{"compound": "MoN(101̄0) (δ-MoN structure) covered by Tl(0001)", "method": "r2SCAN+rVV10", "work of separation [J m⁻²]": 1.11, "interfacial work of adhesion (bounded above by 2γ of the metal) [J m⁻²]": 0.938, "Young contact angle θ_Y [deg]": 0, "metal–substrate distance [Å]": 2.33}
{"compound": "monolayer InSe on Cu3Au(111)", "method": "r2SCAN+rVV10", "unrelaxed work of separation W_sep [J m⁻²]": 0.667, "interlayer spacing at the contact [Å]": 2.53, "work function Φ of the contact [eV]": 4.95, "vacuum level change (sheet-covered minus bare surface) [eV]": -0.539}
{"compound": "SrCaSn(100) on Ba₂ZrS₄(001)", "method": "r2SCAN+rVV10", "work of separation [J m⁻²]": 0.936, "shortest nearest-neighbor distance across the interface [Å]": 2.71, "interface dipole potential [eV]": -0.447}
{"compound": "I-4 Ni3P(100) on Pnma ThS2(100)", "method": "r2SCAN+rVV10", "shortest nearest-neighbor distance across the interface [Å]": 2.19, "interface dipole potential [eV]": -0.498}
{"compound": "ZrO₂(111) (baddeleyite structure) covered by Nb(110)", "method": "r2SCAN+rVV10 with HSE06 band edges", "n-type barrier height [eV]": 1.11}
{"compound": "P63/mmc La(0001) on R-3m Sb2Te3(0001)", "method": "r2SCAN+rVV10", "remark": "this method failed a lab check: work of separation", "work of separation [J m⁻²]": 1.98}
{"compound": "YOF(0001) (rhombohedral oxyfluoride structure) covered by Ti(0001)", "method": "r2SCAN+rVV10", "metal–substrate distance [Å]": 1.23}
{"compound": "I4/mmm SnF4(001) on P63/mmc WSe2(0001)", "method": "r2SCAN+rVV10", "work of separation [J m⁻²]": 0.247, "shortest nearest-neighbor distance across the interface [Å]": 3.07, "interface dipole potential [eV]": 1.83}
{"compound": "Im-3m Nb(110) on P63/mmc GaS(0001)", "method": "r2SCAN+rVV10", "remark": "this method failed a lab check: work of separation", "work of separation [J m⁻²]": 1.77}
{"compound": "NaLuS₂(101̄4)/SrTiO₃(110), fit 2", "method": "r2SCAN+rVV10 with HSE06 band edges", "VBO (film − the substrate) [eV]": 1.96, "CBO (film − the substrate) [eV]": 1.87}
{"compound": "ZnSe(001)/PtGa₂ interface", "method": "r2SCAN with HSE06 band edges", "remark": "this method failed a lab check: a barrier's change between two contacts on one III–V crystal; this method failed a lab check: a barrier's change between two nitrides or other such compounds on Si or Ge", "n-type barrier height [eV]": 1.02, "p-type barrier height [eV]": 1.27}
{"compound": "OsTi on amorphous Al2O3", "method": "r2SCAN with HSE06 band edges", "remark": "a learned potential made the glass; doubtful", "p-type barrier height [eV]": 4.49}
{"compound": "Fm-3m Au(111) on Ibam SiSe2(100), fit 2", "method": "r2SCAN+rVV10 with HSE06 band edges", "remark": "this method failed a lab check: a barrier's change between two metals on one substrate", "n-type barrier height [eV]": 0.834, "p-type barrier height [eV]": 1.82}
{"compound": "LiPb(011̄2) on KZnF₃(110)", "method": "r2SCAN+rVV10", "shortest nearest-neighbor distance across the interface [Å]": 1.74, "interface dipole potential [eV]": 0.222}
{"compound": "PtAl(110) on SnF₃(110)", "method": "r2SCAN+rVV10", "remark": "this method failed a lab check: work of separation", "work of separation [J m⁻²]": 1.81}
{"compound": "Ta₂N(101̄0) deposited on rhombohedral Ga₂O₃(011̄2)", "method": "r2SCAN+rVV10 with HSE06 band edges", "remark": "this method failed a lab check: a barrier's change between two metals on one substrate", "n-type barrier height [eV]": 0.552, "p-type barrier height [eV]": 4.08}
{"compound": "SrZnF₄(001)/GaP(100)", "method": "r2SCAN+rVV10 with HSE06 band edges", "VBO (film − the substrate) [eV]": -6.53, "CBO (film − the substrate) [eV]": -1.09}
{"compound": "ZrS₂(0001) on AlP(110)", "method": "r2SCAN+rVV10", "work of separation [J m⁻²]": 0.269, "shortest nearest-neighbor distance across the interface [Å]": 2.36, "interface dipole potential [eV]": 0.0761}
{"compound": "AgAlTe₂(110)/ZrSiO₄(110)", "method": "r2SCAN+rVV10 with HSE06 band edges", "VBO (film − the substrate) [eV]": 4.04, "CBO (film − the substrate) [eV]": -0.484}
{"compound": "interface of β-(InₓGa₁₋ₓ)₂O₃ (x = 0.125) with β-(AlₓGa₁₋ₓ)₂O₃ (x = 0.125) on a (2̄01) β-Al₀.₂₅Ga₁.₇₅O₃ substrate", "method": "a dielectric-dependent hybrid + spin-orbit coupling", "CBO (second layer − the first layer) [eV]": 0.245, "calculated band gap of the first layer [eV]": 4.90, "calculated band gap of the second layer [eV]": 5.31}
{"compound": "Ni₃S₂(101̄1) on AuSn₄(010)", "method": "r2SCAN+rVV10", "work of separation [J m⁻²]": 0.865, "shortest nearest-neighbor distance across the interface [Å]": 2.65, "ΔΦ (film relative to the substrate) [eV]": 0.332}
{"compound": "P63/mmc Zr2N2S(0001) on F-43m InSb(111)A", "method": "r2SCAN+rVV10", "work of separation [J m⁻²]": 0.460, "shortest nearest-neighbor distance across the interface [Å]": 2.51, "interface dipole potential [eV]": 0.216}
{"compound": "Sb₂Te₃(0001) on GaSb(111)A", "method": "r2SCAN+rVV10", "work of separation [J m⁻²]": 0.537, "shortest nearest-neighbor distance across the interface [Å]": 2.76, "interface dipole potential [eV]": 0.0572}
{"compound": "Pm-3m VIr3(100) on I4/mmm Ca2ZnN2(001)", "method": "r2SCAN+rVV10", "shortest nearest-neighbor distance across the interface [Å]": 1.81, "interface dipole potential [eV]": 3.81}